{"compound": "step in which adsorbed CH3C(O)CHC(CH2)O and adsorbed O react to give adsorbed CH2C(O)CHC(CH2)O and adsorbed OH on Ru(0001)", "method": "optB88-vdW//rev-vdW-DF2", "remark": "the same calculation in rev-vdW-DF2 missed its lab check; the barrier may be too low, as DFT didn't follow the whole path", "activation barrier from the separately adsorbed reactants [eV]": 1.18}